We ran optB86b-vdW on the niobium molybdenum oxide Nb2Mo2O11 (space group R-3m) (remark: doubtful) and found that its hole mass (harmonic mean over directions) is 2.337 m_e.

When Ti substituting for In in L12 Pt3In (space group Pm-3m) (1 in 8) is calculated with LDA (remark: doubtful: it includes the strain energy of another functional's geometry), the substitution energy is -2.57 eV.